DFT results

Ta5Al3 (I4/mcm) by r2SCAN (remark: doubtful: the average over energy may be far from the value at the Fermi level itself, and can even change the other way) => density of electronic states g(E) within roughly 0.4 eV on either side of the Fermi level 0.615 states/eV per atom
ordered Sn0.5Ge0.5Pb2 (P-3m1), at 3 GPa by MS1 => density of electronic states g(E) within roughly 0.4 eV on either side of the Fermi level 0.243 states/eV per atom
Ruddlesden–Popper Sr3V2O7 by LAK => density of electronic states g(E) within roughly 0.4 eV on either side of the Fermi level 0.319 states/eV per atom, spin polarization near the Fermi level 97.53 %, highest spin magnetic moment among all atomic sites 1.013 μ_B
Fe10CoPd (C2/m) by LDA => density of electronic states g(E) within roughly 0.4 eV on either side of the Fermi level 0.849 states/eV per atom, spin polarization near the Fermi level -21.91 %, highest spin magnetic moment among all atomic sites 2.701 μ_B
CaLa3Ni2Si2 (P1) by PBEsol => density of electronic states g(E) within roughly 0.4 eV on either side of the Fermi level 0.736 states/eV per atom
Fe9CoPt2 (C2/m) by WC => density of electronic states g(E) within roughly 0.4 eV on either side of the Fermi level 0.768 states/eV per atom, spin polarization near the Fermi level -51.12 %, highest spin magnetic moment among all atomic sites 2.741 μ_B
UPt4B (P6/mmm), +1% biaxial strain in the (11-20) plane by HSE06 (remark: doubtful: the cells may be in different spin or electronic states, so their differences needn't come from the stated change) => density of electronic states g(E) within roughly 0.4 eV on either side of the Fermi level 0.333 states/eV per atom, spin polarization near the Fermi level 15.50 %, highest spin magnetic moment among all atomic sites 2.099 μ_B, total energy per atom referenced to zero strain -3.237 meV atom⁻¹
Pd10Au2SeS (I4/mmm), uniaxial [001] strain of +2% by r2SCAN => density of electronic states g(E) within roughly 0.4 eV on either side of the Fermi level 0.614 states/eV per atom, total energy per atom referenced to zero strain 1.948 meV atom⁻¹, σ (uniaxial, tension positive) 2.084 GPa
Pd9NiAg2 (P4/mmm), biaxially strained by -3% in the (001) plane, cell otherwise fixed by PBEsol => density of electronic states g(E) within roughly 0.4 eV on either side of the Fermi level 1.204 states/eV per atom, spin polarization near the Fermi level -18.56 %, mean in-plane stress σ∥ (positive = tensile) -14.38 GPa
Pb4TiRuO8 (Cmmm) by r2SCAN => density of electronic states g(E) within roughly 0.4 eV on either side of the Fermi level 0.198 states/eV per atom, spin polarization near the Fermi level -98.70 %, highest spin magnetic moment among all atomic sites 1.416 μ_B
MoCoPt2 (Pmm2), AFM ↑↑↓↓ by HSE06 => density of electronic states g(E) within roughly 0.4 eV on either side of the Fermi level 0.393 states/eV per atom, highest spin magnetic moment among all atomic sites 2.388 μ_B
Sn4SeS3Te4 (Cm) by mBEEF => density of electronic states g(E) within roughly 0.4 eV on either side of the Fermi level 0.166 states/eV per atom